{"formula": "Sc4Rh2Cu3", "sg": "C2/m", "xc": "r2SCAN", "average Sc Bader charge [e]": 1.50, "average Rh Bader charge [e]": -1.81, "average Cu Bader charge [e]": -0.80}
{"formula": "MgRh2In", "sg": "Fm-3m", "xc": "r2SCAN", "average Mg Bader charge [e]": 1.60, "average Rh Bader charge [e]": -1.06, "average In Bader charge [e]": 0.51}
{"formula": "MnP-type FeAs", "sg": "Pnma", "xc": "r2SCAN", "average Fe Bader charge [e]": 0.47, "average As Bader charge [e]": -0.47}
{"formula": "Cs3PaNp2Se6", "sg": "C2/m", "xc": "r²SCAN+rVV10", "average Cs Bader charge [e]": 0.75, "average Pa Bader charge [e]": 2.01, "average Np Bader charge [e]": 1.74, "average Se Bader charge [e]": -1.29}
{"formula": "Remeika phase Sm3Rh4Sn13", "xc": "r2SCAN", "average Sm Bader charge [e]": 1.52, "average Rh Bader charge [e]": -1.05, "average Sn Bader charge [e]": -0.03}
{"formula": "ScZr2Al", "sg": "I4/mmm", "xc": "r2SCAN", "average Sc Bader charge [e]": 1.09, "average Zr Bader charge [e]": 0.17, "average Al Bader charge [e]": -1.43}
{"formula": "Sc4RhIr", "sg": "C2/c", "xc": "r2SCAN", "average Sc Bader charge [e]": 1.39, "average Rh Bader charge [e]": -2.27, "average Ir Bader charge [e]": -3.27}
{"formula": "Sr(HSeO3)2", "sg": "P-1", "xc": "r²SCAN+rVV10", "average Sr Bader charge [e]": 1.70, "average H Bader charge [e]": 0.63, "average Se Bader charge [e]": 2.05, "average O Bader charge [e]": -1.18}